DFT results

Si0.5Ge0.5(100)(2×1) with two Cl per dimer (one on each atom), etch step (*Si)2GeCl2 → the surface without it + GeCl2(g) (GeCl2 leaving; once the site has reacted with 1 HCl), at the Ge that starts bonded to Cl at 2.17, Cl at 2.19, Si at 2.41 and Si at 2.43 Å, whose 2.43 Å bond breaks, whose 2.41 Å bond breaks, 1.22 nm² cell by transition-state theory on RPBE//r2SCAN+rVV10 (remark: r2SCAN+rVV10 missed its lab check on barriers; includes the strain of a crowded layer; one random arrangement of the alloy) => log10 of the barrier-crossing rate constant in s⁻¹ at 25 °C -7.3, log10 of the barrier-crossing rate constant in s⁻¹ at 250 °C 1.7, log10 of the barrier-crossing rate constant in s⁻¹ at 600 °C 6.5
Ru(10-10) with 4.4 F per nm² on its terrace, etch step *RuO3 + *F → RuO3F(g) (the Ru is an adatom, and takes F from the terrace), 0.92 nm² cell by transition-state theory on rev-vdW-DF2//r2SCAN+rVV10 (remark: not checked against measurements; its electronic state is in doubt; r2SCAN+rVV10's magnetism here may be an artefact; the products lie above the transition state; the saddle may be that of another motion) => log10(k/s⁻¹) for barrier crossing at 25 °C 9.6, log10(k/s⁻¹) for barrier crossing at 250 °C 10.9, log10(k/s⁻¹) for barrier crossing at 600 °C 11.6
OH-terminated α-cristobalite SiO2(101) with 4.9 OH nm⁻² as single silanols, reaction O-Zr(NMe2)2(OH)* + H2O → O-Zr(NMe2)(OH)2* + HNMe2 (co-reactant's ligand exchange; following O-H* + Zr(NMe2)4 → O-Zr(NMe2)3* + HNMe2 and then O-Zr(NMe2)3* + H2O → O-Zr(NMe2)2(OH)* + HNMe2; the grafted Zr is bonded to one O and one OH of the surface), 1.63 nm² surface cell by transition-state theory on r2SCAN+rVV10 (remark: this method missed its lab check on barriers; a barrierless path may exist; a lower path may exist) => base-10 log of the elementary-step rate constant, in s⁻¹, from the adsorbed initial state at 100 °C 8.7, base-10 log of the elementary-step rate constant, in s⁻¹, from the adsorbed initial state at 200 °C 9.6, base-10 log of the elementary-step rate constant, in s⁻¹, from the adsorbed initial state at 300 °C 10.2, base-10 log of the elementary-step rate constant, in s⁻¹, from the adsorbed initial state at 400 °C 10.6
β-Si3N4(0001) with 6.0 NH2 and 6.0 NH per nm², reaction N-H* + SiH3Cl → N-SiH3* + HCl (first ligand exchange), 1.50 nm² cell by transition-state theory on HSE06-D3(BJ)//r2SCAN+rVV10 with a ωB97M-V cluster correction (remark: r2SCAN+rVV10 missed its lab check on barriers; the products lie above the transition state; this method's largest rise lies between other states) => log k (k in s⁻¹) for crossing the barrier from an intermediate, 100 °C 5.8, log k (k in s⁻¹) for crossing the barrier from an intermediate, 200 °C 7.2, log k (k in s⁻¹) for crossing the barrier from an intermediate, 300 °C 8.2, log k (k in s⁻¹) for crossing the barrier from an intermediate, 400 °C 8.8
otherwise H-covered Ge(001)-2×1, reaction CH3* + H* → CH4(g) (recombinative desorption) at facing atoms of two dimer rows (Ge-CH3 and Sn-H), 2.56 nm² cell by transition-state theory on RPBE//r2SCAN+rVV10 (remark: r2SCAN+rVV10 missed its lab check on barriers) => log10(k/s⁻¹) at 300 °C -3.7, log10(k/s⁻¹) at 400 °C -1.2, log10(k/s⁻¹) at 500 °C 0.7
InGaZnO4 (amorphous, bare surface), reaction ZrCl4 → ZrCl3* + Cl* (dissociative adsorption), 1.16 nm² surface cell by transition-state theory on r2SCAN+rVV10 (remark: this method missed its lab check on barriers; one patch of a glass that a learned potential made) => base-10 log of the elementary-step rate constant, in s⁻¹, from the adsorbed initial state at 100 °C 6.2, base-10 log of the elementary-step rate constant, in s⁻¹, from the adsorbed initial state at 200 °C 7.4, base-10 log of the elementary-step rate constant, in s⁻¹, from the adsorbed initial state at 300 °C 8.3, base-10 log of the elementary-step rate constant, in s⁻¹, from the adsorbed initial state at 400 °C 8.8
hydroxylated rutile SnO2(110), with 4.7 terminal OH and 4.7 bridging OH per nm², reaction O-H* + SnBr4 → O-SnBr3* + HBr (first ligand exchange), 1.29 nm² cell by transition-state theory on rev-vdW-DF2//r2SCAN+rVV10 (remark: r2SCAN+rVV10 missed its lab check on barriers; a lower path may exist; sensitive to the slab's thickness) => log10[k(300 °C)/s⁻¹], starting from the adsorbed state 3.8, log10[k(400 °C)/s⁻¹], starting from the adsorbed state 5.2
unpassivated Pt(111) surface, reaction ZnEt* → Zn* + Et* (further dissociation; following ZnEt2 → ZnEt* + Et*; the grafted Zn is bonded to three Pt of the surface), surface cell area 1.07 nm² by transition-state theory on rev-vdW-DF2//r2SCAN+rVV10 (remark: not checked against measurements; its electronic state is in doubt) => log10(k/s⁻¹) at 100 °C 3.0, log10(k/s⁻¹) at 200 °C 4.9, log10(k/s⁻¹) at 300 °C 6.2, log10(k/s⁻¹) at 400 °C 7.1
otherwise clean InSb(110), reaction H* + H* → H2(g) (recombinative desorption) at two bonded surface atoms (In-H and Sb-H), 1.80 nm² cell by transition-state theory on RPBE//r2SCAN+rVV10 (remark: r2SCAN+rVV10 missed its lab check on barriers) => log10(k/s⁻¹) at 300 °C 4.6, log10(k/s⁻¹) at 400 °C 5.8, log10(k/s⁻¹) at 500 °C 6.8
hydroxylated hexagonal-phase La2O3 (0001) (OH coverage = 10.0 nm⁻²), reaction OH* + H2O2 → OOH* + H2O (surface group's replacement), surface cell area 1.20 nm² by transition-state theory on RPBE//r2SCAN+rVV10 (remark: not checked against measurements; a higher saddle may lie on the way; the barrier may be largely the molecule's release from another site; the product isn't quite the equation's) => log10[k(100 °C)/s⁻¹], starting from the adsorbed state 8.6, log10[k(200 °C)/s⁻¹], starting from the adsorbed state 9.5, log10[k(300 °C)/s⁻¹], starting from the adsorbed state 10.2, log10[k(400 °C)/s⁻¹], starting from the adsorbed state 10.6
monoclinic HfO2(001) hydroxylated to 7.6 bridging OH/nm², reaction O-H* + O-InMe2* → (O)2InMe* + CH4 (later ligand exchange; following O-H* + InMe3 → O-InMe2* + CH4; the grafted In is bonded to two O of the surface), 1.06 nm² surface cell by transition-state theory on rev-vdW-DF2//r2SCAN+rVV10 (remark: r2SCAN+rVV10 missed its lab check on barriers) => log10 of the barrier-crossing rate constant (k in s⁻¹) at 100 °C 0.8, log10 of the barrier-crossing rate constant (k in s⁻¹) at 200 °C 3.6, log10 of the barrier-crossing rate constant (k in s⁻¹) at 300 °C 5.4, log10 of the barrier-crossing rate constant (k in s⁻¹) at 400 °C 6.7
H-saturated Si(100)-2×1 (two H per dimer, one on each Si), reaction Si-H* + BEt3 → Si-BEt2* + C2H6 (ligand exchange on a hydrogen-ended surface), 1.18 nm² surface cell by transition-state theory on HSE06-D3(BJ)//r2SCAN+rVV10 (remark: not checked against measurements) => base-10 log of the elementary-step rate constant, in s⁻¹, from the adsorbed initial state at 100 °C 0.1, base-10 log of the elementary-step rate constant, in s⁻¹, from the adsorbed initial state at 200 °C 2.7, base-10 log of the elementary-step rate constant, in s⁻¹, from the adsorbed initial state at 300 °C 4.4, base-10 log of the elementary-step rate constant, in s⁻¹, from the adsorbed initial state at 400 °C 5.6